Computed values

SrTi2RuSb in P4/nmm by r2SCAN => magnetic moment 0.0 μB per atom
Sc₄GeAs₂Te₄ in P2/m, monoclinic by r2SCAN+rVV10 => formation energy -1.2 eV per atom
ordered Sn₀.₅Ge₀.₅O₂ in P2/c, monoclinic by HSE06 => computed band gap 3.5 eV
TlZnB5O10 in P21/c by r2SCAN => formation energy -2.2 eV per atom
V₆Sc₄C₉ in Cm, monoclinic by r2SCAN => formation energy -0.6 eV per atom
Sc₂CSb(101̄4) surface in R3̄m, rhombohedral by r2SCAN (remark: on (10−14), next to C and Sc) => barrier to splitting gaseous H2 in r2SCAN 0.29 eV, barrier to splitting adsorbed H2 in r2SCAN 0.45 eV, transition-state energy for splitting H2 in r2SCAN 0.29 eV, energy of H2's fragments side by side in r2SCAN -0.10 eV
Ti₄Cd₂N₃ in P6̄m2, hexagonal by r2SCAN => formation energy -1.4 eV per atom
ScAlO₃ (scandium orthoaluminate) in Pnma, orthorhombic by r2SCAN => density 3.87 g/cm³, cohesive energy 6.79 eV/atom; vs expt.: density = 4.28 g/cm³ (perovskite)
ZnPt₄(1 2 1) surface in I4/m, tetragonal by r2SCAN => work function 5.5 eV
Pa₃LaN₄ in P4/nmm, tetragonal, NM calculation by r2SCAN => density 11.63 g/cm³, cohesive energy 6.98 eV/atom, states at Fermi level 0.686 per eV per atom
AlZn₃AsSe₃ in C222₁, orthorhombic by r2SCAN => computed least direct gap 1.94 eV
Re₂ZrHo₂Si₃ in Cmcm, orthorhombic by r2SCAN => density 9.83 g/cm³, energy above competing phases 98 meV/atom, states at Fermi level 0.48 per eV per atom
AlB₃C₃ in R3̄c, rhombohedral by HSE06 => computed band gap 1.2 eV
orthorhombic copper metagermanate by r2SCAN+U, with faces that a learned potential relaxed and DFT didn't => formation energy of a 5 nm particle, from slabs that a learned potential relaxed and DFT didn't -1.382 eV per atom
KGdZn6Ni12O32 in Cm by r2SCAN+U => shear modulus 48 GPa, Young's modulus 131 GPa
rock-salt strontium monoxide in Fm3̄m, cubic by a calculation of effective masses (r2SCAN on HSE06's structure, without spin-orbit coupling) => holes' distance to the next band at their edge 0.00 eV
TiGa₂ZnN₄ in Pmn2₁, orthorhombic by HSE06 => formation energy -0.7 eV per atom
NiTeO₃ (nickel(II) tellurite) in Pnma, orthorhombic, start: r²SCAN by spin-polarised G0W0 from r2SCAN => margin from the conduction edge up to the lowest empty d level by G0W0 from r2SCAN 0.00 eV
MgZn6O7 in R3, ion: Li, by: interstitial, directions: 1 by HSE06 (on a learned potential's structures, which DFT didn't relax again where its forces were small, with any size correction from that potential's own relaxations, and in HSE06's lattice) => migration barrier for interstitial Li along the easiest path, by HSE06 1.07 eV
WNa₈O₆ in R3̄, rhombohedral by r2SCAN => density 3.20 g/cm³, cohesive energy 3.94 eV/atom, states at Fermi level 0.07 per eV per atom
Co₄La₃Si₄I in I4̄m2, tetragonal by r2SCAN => magnetic moment 0.0 μB per atom
Al₄Ge₃O₁₂ in P2₁2₁2, orthorhombic by r2SCAN => holes' distance to the next band at their edge 0.00 eV, holes' least distance to the next band, among the states near their edge 0.00 eV, distance from the holes' edge to the other spin's 0.00 eV
Cd₈Hg₆CuGdTe₈Se₈ in Pm, monoclinic by r2SCAN+rVV10 (remark: the magnetic order is undecided) => largest atomic moment 7.02 μB, magnetisation 0.08 T, lead of parallel spins over the best other order -1 meV per magnetic atom
ThCeO₄(0001) surface in P3̄m1, trigonal by r2SCAN+rVV10 => surface energy 0.6 J/m²